[r2SCAN meta-GGA] Cl substituting for Si at the Σ11 (113)[1-10] symmetric tilt grain boundary in fluorite NiSi2, substituting on the most compressed Si site, one solute atom per 0.72 nm² (remark: not checked against measurements; the solute relaxes over 1 Å off that site): segregation energy relative to a substitutional site in bulk NiSi2 (negative = favorable segregation) = -0.81 eV